Simulation summary

AuRbCsP (Ama2, orthorhombic); DFT-LDA; effective mass of electrons 0.46 m₀
PdCo₃ (P6₃/mmc, hexagonal); DFT (PBEsol); magnetic moment 1.4 μB per atom